Computed values

Calculations on a (11-20) slab of AgCaF3 (space group R3c) (5.9 Å film) with hybrid DFT (HSE06) yield a calculated minimum direct band gap of 4.475 eV.